{"compound": "CuLaCaS₃", "space_group": "Pnma", "method": "r2SCAN", "hole mass (along c) [m_e]": 0.54, "hole mass (along a) [m_e]": 1.3, "hole mass (along b) [m_e]": 1.4}
{"compound": "manganese(III) phosphate", "space_group": "C2/c", "method": "r²SCAN+U", "hole mass (at 12° from the normal to the bc plane) [m_e]": 2.4, "hole mass (at 12° from c) [m_e]": 3.0, "hole mass (along b) [m_e]": 3.3}
{"compound": "CoKS₂", "space_group": "P3̄m1", "method": "r2SCAN", "hole mass (in the ab plane) [m_e]": 2.3, "hole mass (along c) [m_e]": 4.2}
{"compound": "Mn₂CdTl₃Cl₉", "space_group": "P3̄m1", "method": "r²SCAN+U+rVV10", "hole mass (in the ab plane) [m_e]": 3.6, "hole mass (along c) [m_e]": 12}
{"compound": "Rb3Y2ScS6", "space_group": "C2/m", "method": "r²SCAN+rVV10", "hole mass (along a) [m_e]": 0.62, "hole mass (along b) [m_e]": 0.63, "hole mass (normal to the ab plane) [m_e]": 4.8}
{"compound": "CuCdCl₄·4H₂O", "space_group": "P1̄", "method": "r²SCAN+rVV10", "hole mass (along a) [m_e]": 1.3}
{"compound": "C₈H₂₀S₂Si₂", "space_group": "P1̄", "method": "r²SCAN+rVV10", "hole mass (at 3° from [11−1]) [m_e]": 3.6, "hole mass (at 21° from a) [m_e]": 12, "hole mass (at 12° from [111]) [m_e]": 20}
{"compound": "ZrBa₄Se₆", "space_group": "R3̄c", "method": "r²SCAN+rVV10", "hole mass (in the ab plane) [m_e]": 2.1, "hole mass (along c) [m_e]": 2.0}
{"compound": "LiBrF₄", "space_group": "I4̄", "method": "r2SCAN", "hole mass (in the ab plane) [m_e]": 9.2, "hole mass (along c) [m_e]": 3.0}
{"compound": "BiSrNa₂H", "space_group": "P4/mmm", "method": "r²SCAN+rVV10", "hole mass (in the ab plane) [m_e]": 0.23, "hole mass (along c) [m_e]": 1.8}
{"compound": "TmHo₂Tl₃Se₆", "space_group": "C2/m", "method": "r²SCAN+rVV10", "hole mass (normal to the ab plane) [m_e]": 0.16, "hole mass (along b) [m_e]": 0.46, "hole mass (along a) [m_e]": 0.47}
{"compound": "TbPrNBr₃", "space_group": "C2/m", "method": "r²SCAN+rVV10", "hole mass (along b) [m_e]": 0.82}
{"compound": "Ra(H2PO2)2", "space_group": "Ccce", "method": "r²SCAN+rVV10", "hole mass (along a) [m_e]": 0.89, "hole mass (along b) [m_e]": 1.6, "hole mass (along c) [m_e]": 7.8}
{"compound": "CoAgCaF₆", "space_group": "Cc", "method": "r²SCAN+U", "hole mass (at 19° from [10−1]) [m_e]": 5.5, "hole mass (along b) [m_e]": 7.3, "hole mass (at 7° from [101]) [m_e]": 8.2}
{"compound": "Rb₃EuB₂O₆", "space_group": "Pnnm", "method": "r2SCAN", "hole mass (along c) [m_e]": 1.4, "hole mass (along b) [m_e]": 2.5, "hole mass (along a) [m_e]": 35}
{"compound": "ordered Rb₀.₅K₀.₅OsO₄", "space_group": "I4̄m2", "method": "r2SCAN", "hole mass (in the ab plane) [m_e]": 8.7, "hole mass (along c) [m_e]": 10}
{"compound": "NpCa₂LiN₄", "space_group": "I4/mmm", "method": "r2SCAN", "hole mass (in the ab plane) [m_e]": 0.26}
{"compound": "K4Sr2TiP4", "space_group": "Cc", "method": "r²SCAN+rVV10", "hole mass (along b) [m_e]": 3.6, "hole mass (at 11° from the normal to the ab plane) [m_e]": 4.9, "hole mass (at 11° from a) [m_e]": 6.8}
{"compound": "K₂FrI₃", "space_group": "P3̄m1", "method": "r²SCAN+rVV10", "hole mass (in the ab plane) [m_e]": 2.9, "hole mass (along c) [m_e]": 2.7}
{"compound": "AgMoO₆P", "space_group": "P2₁/c", "method": "r2SCAN", "hole mass (at 7° from c) [m_e]": 2.7, "hole mass (along b) [m_e]": 21, "hole mass (at 7° from the normal to the bc plane) [m_e]": 38}
{"compound": "Ga₂Na₈O₇", "space_group": "P2₁/c", "method": "r2SCAN", "hole mass (at 7° from c) [m_e]": 9.3, "hole mass (along b) [m_e]": 24}
{"compound": "Cu₂Cs₂GeBr₆", "space_group": "C2/m", "method": "r²SCAN+rVV10", "hole mass (at 13° from [10−1]) [m_e]": 1.4, "hole mass (along b) [m_e]": 1.9, "hole mass (at 21° from [101]) [m_e]": 4.3}
{"compound": "MnTmCsBr₆", "space_group": "P312", "method": "r²SCAN+U+rVV10", "hole mass (in the ab plane) [m_e]": 6.0, "hole mass (along c) [m_e]": 13}
{"compound": "C4H10N12O2", "space_group": "Cc", "method": "r²SCAN+rVV10", "hole mass (at 3° from a) [m_e]": 6.4, "hole mass (at 3° from the normal to the ab plane) [m_e]": 47}